- inverse spinel Zn2SnO4 in P4122, no. 91, substitutional iron impurity at the tin site: DFT-HSE06 (remark: this charge state isn't settled) d_min(Fe–O), q = -1 1.96 angstrom, Δr(Fe) from the lattice site, q = -1 0.06 angstrom
- titanium silicide (TiSi2) in Cmcm, no. 63, silver diffusing by the vacancy mechanism, on Si's site, paired with a vacancy of Si, axes a < c < b: RPBE on r2SCAN geometries (remark: the same calculation in r2SCAN missed its lab check) activation energy of diffusion at a fixed vacancy concentration 0.85 eV
- amorphous indium-gallium oxide (1:5 In:Ga), Ga atom (bonded to 5 O at 1.82 to 2.25 Å), defect-free, quenched sample 6: HSE06 on r2SCAN geometries (remark: such values missed their lab check; a learned potential made the glass) ⁷¹Ga quadrupolar coupling constant C_Q 27.6 MHz
- bixbyite In2O3 in Ia-3, no. 206, substitutional nitrogen impurity at the oxygen site, charge +2, spin 1/2, about C1 symmetry, nucleus: In with 5 O at 2.11 to 2.23 Å and 1 N at 2.32 Å, 2.32 Å from the atom with the most spin: DD-PBE0 on HSE06 geometries (remark: the isotropic part lacks core polarization) isotropic part of the ¹¹⁵In hyperfine interaction -97.8 MHz, b(¹¹⁵In) (A∥ = a + 2b) 2.67 MHz
- As substituting for Si at the metastable form of the coincidence interface of tetragonal MoSi2(110) with O-terminated α-quartz SiO2(0001), one solute atom per 1.59 nm², matched at 9:7 surface cells, rotated by 19°, SiO2 strained by 4.4% and 4%: RPBE (remark: the same calculation in r2SCAN missed its lab check; an idealized interface, with no sites tried inside the SiO2; the partner has distorted; the clean interface may be only metastable; the conductor would break within itself first; the fracture surfaces are metastable; the bare oxygen-rich face may have a lower form) free-surface minus interface segregation energy per solute atom (Rice-Wang, negative = embrittling), with the solute on the MoSi2 fracture surface -1.32 eV
- Ge in Fd-3m, no. 227, ordered alloy with Be substituting for 1 of 16 Ge atoms, neutral Ge15Be cell of symmetry F-43m, in shear on (111) along [11-2], other stresses relaxed: DFT-r2SCAN elastic strain energy per atom at a shear strain of 42% 277.3 meV atom⁻¹
- HCOOH_ad on the rhodium (211) facet already bearing Cp ligands at a surface density of 1.7 nm⁻², 1.78 nm² cell: rev-vdW-DF2 (remark: this method missed its lab check on clean surfaces; the search may have missed a lower arrangement of the layer) adsorption energy (negative values indicate binding) -0.98 eV
- SiH(CH3)3* → Si(CH3)3* + H* on Ir(111) with 2.5 nm⁻² of preadsorbed N,N'-dimethylacetamidinate, 1.61 nm² cell, Me-amd: N,N'-dimethylacetamidinate: rev-vdW-DF2 (remark: this method missed its lab check on clean surfaces' barriers; the path may rise further; only an estimate, as no saddle converged) forward activation barrier from the adsorbed reactant 0.06 eV, ETS − E(gas-phase reactant) -0.51 eV
- gaseous BF3(OH2), name: aquatrifluoroboron: G0W0@ωB97X-D3(BJ)//ωB97X-D3(BJ) negative of the energy of occupied level 7 relative to vacuum, counted from the highest, degenerate levels grouped 18.8 eV
- α-quartz SiO2 in P3221, C on Si's site next to Ge on Si's site, net spin 0 μB at charge 0 and 1 μB at charge -1: HISS + one-dimensional multiphonon theory with HSE06 coupling (remark: one charge is never the lowest (negative U); one vibration describes it poorly; from an extrapolated curve; such values missed their lab check badly, and real capture can be far faster) electron trapping cross-section at 300 K, direct multiphonon mechanism, trap charge 0 before capture 1e-17 cm²
- the gas-phase reaction HF + SiCl(OSiH3)3 → HCl + SiF(OSiH3)3, second reactant: a molecular model of a chloride; surface modeled: silica: transition-state theory with Eckart tunneling on r2SCAN-D4//ωB97X-D3(BJ) (remark: not checked against measurements) log10 k at 100 °C (high-pressure limit, k in cm³ molecule⁻¹ s⁻¹) -28.2, log10 k at 200 °C (high-pressure limit, k in cm³ molecule⁻¹ s⁻¹) -25.1, log10 k at 300 °C (high-pressure limit, k in cm³ molecule⁻¹ s⁻¹) -23.1, log10 k at 400 °C (high-pressure limit, k in cm³ molecule⁻¹ s⁻¹) -21.6
- O-vacancy defect near the GeO2/Ge(001) interface, structure 2, 1.5 Å into the Ge from interface 1, total charge 0, reaction: Ge-Ge + H2O → Ge-OH + H-Ge: r2SCAN+rVV10 + transition-state theory with a kT/h prefactor (remark: one path at one site in one model; not checked against measurements) order of magnitude, log10(k/s⁻¹), of the forward rate with zero-point vibrational energy correction at 125 °C -11.6, order of magnitude, log10(k/s⁻¹), of the forward rate with zero-point vibrational energy correction at 400 °C -1.3
- wurtzite AlN, pair made of a substitutional hafnium impurity at the aluminum site and a substitutional hafnium impurity at the aluminum site, charge 0, spin 1, about Cs symmetry, nucleus: N with 2 Al at 1.80 to 1.85 Å and 2 Hf at 2.06 Å, 2.06 Å from the atom with the most spin: DFT-HSE06 (remark: the ground state is unsure) p-projected spin magnetization within the atom's PAW sphere 0.035 electrons
- 4H-SiC, pair made of a substitutional scandium impurity at the silicon site and a substitutional beryllium impurity at the silicon site, 4H polytype, charge 0, spin 1/2, on the quasi-cubic site of Si and the quasi-cubic site of Si, about C1 symmetry, nucleus: Si with 4 C at 1.85 to 1.90 Å, 4.01 Å from the atom with the most spin, mean of 2 alike: DFT-HSE06 local spin population from Voronoi analysis 0.007 electrons, spin-up minus spin-down s occupation in the atom's PAW sphere 0.002 electrons, p-projected spin magnetization within the atom's PAW sphere 0.004 electrons
- Ge4SeS3 in P-1, no. 2, substitutional vanadium impurity at the germanium site, an ordered alloy, on the 2i site with 3 S neighbours at a mean 2.44 Å: r2SCAN+rVV10 vanadium Bader net charge at a total defect charge of +1 1.43 e, vanadium Bader net charge at a total defect charge of 0 1.27 e
- (111) face of bare palladium, ordered monolayer of the phosphonic acid C10H6F17O3P (R-PO(OH)2 → RPO3H* + ½ H2, R = 1H,1H,2H,2H-perfluorodecyl): r2SCAN+rVV10 on rev-vdW-DF2 geometries (remark: this kind of calculation missed its lab check; r2SCAN+rVV10's magnetism here may be an artefact; at one density or more, without spin, though the layer may be magnetic) most stable coverage by energy per molecule (among 2.54, 3.05 and 3.81) 3.05 molecules/nm²